DFT results

La2YAl3O9 (P4/mmm)
functional: r2SCAN
unit-cell edge length a: 3.753 angstrom
c-axis lattice parameter: 11.26 angstrom
calculated density: 6.196 g/cm3
average nearest-neighbor distance: 2.021 angstrom
shortest Y nearest-neighbour distance: 2.604 angstrom
longest Y–neighbour distance in the first coordination sphere: 2.654 angstrom

CuGeSb2Te5 (P3m1, No. 156), -1.5% strain applied along the [1-100] axis
functional: rev-vdW-DF2
unit-cell edge length a: 4.152 angstrom
c-axis lattice parameter: 16.75 angstrom
calculated density: 6.686 g/cm3
average nearest-neighbor distance: 2.886 angstrom
shortest Ge nearest-neighbour distance: 2.925 angstrom
longest Ge–neighbour distance in the first coordination sphere: 3.000 angstrom

W3MoSe8 (P-6m2), -1% biaxial strain in the (0001) plane
functional: PBE+D3(BJ)
unit-cell edge length a: 3.247 angstrom
c-axis lattice parameter: 25.65 angstrom
calculated density: 9.068 g/cm3
average nearest-neighbor distance: 2.528 angstrom
shortest Mo nearest-neighbour distance: 2.522 angstrom
longest Mo–neighbour distance in the first coordination sphere: 2.522 angstrom

Ti3ZrHf2N6 (Cm, No. 8), under biaxial strain of +2% in the (001) plane
functional: PBEsol
unit-cell edge length a: 13.78 angstrom
unit-cell parameter b: 3.166 angstrom
c-axis lattice parameter: 6.127 angstrom
calculated density: 8.651 g/cm3
average nearest-neighbor distance: 2.147 angstrom
shortest Ti nearest-neighbour distance: 2.070 angstrom

NbRe (Pm-3m, No. 221), pressurized to 4 GPa
functional: PBE
unit-cell edge length a: 3.184 angstrom
calculated density: 14.36 g/cm3
average nearest-neighbor distance: 2.758 angstrom
average Re-site bond length (8 nearest neighbors): 2.758 angstrom
measured: Nb0.5Re0.5 (alloy, σ, P42/mnm) at ambient pressure: density 14.4 g/cm³

MoNbTa2C4 (Cm, No. 8), under biaxial strain of +0.8% in the (001) plane
functional: PBE
unit-cell edge length a: 10.48 angstrom
unit-cell parameter b: 3.168 angstrom
c-axis lattice parameter: 5.464 angstrom
calculated density: 11.13 g/cm3
average nearest-neighbor distance: 2.202 angstrom
shortest C nearest-neighbour distance: 2.189 angstrom

Ge3Si3N8 (R3), +1.5% uniaxial strain along [0001]
functional: PBE
unit-cell edge length a: 9.413 angstrom
c-axis lattice parameter: 5.883 angstrom
calculated density: 4.571 g/cm3
average nearest-neighbor distance: 1.778 angstrom
shortest Si nearest-neighbour distance: 1.748 angstrom
longest Si–neighbour distance in the first coordination sphere: 1.798 angstrom

ordered WGe0.5Si1.5 (Pm, No. 6), -3% strain applied along the [001] axis
functional: r2SCAN
unit-cell edge length a: 4.585 angstrom
unit-cell parameter b: 4.604 angstrom
c-axis lattice parameter: 7.696 angstrom
calculated density: 10.72 g/cm3
average nearest-neighbor distance: 2.540 angstrom
shortest Si nearest-neighbour distance: 2.509 angstrom